According to PBEsol, a Si-for-P substitution (Si_P) in NiAs-type aluminum monophosphide (P6_3/mmc) (4.17% Si doping) has a DOS within ~0.4 eV of E_F of 0.223 states/eV per atom.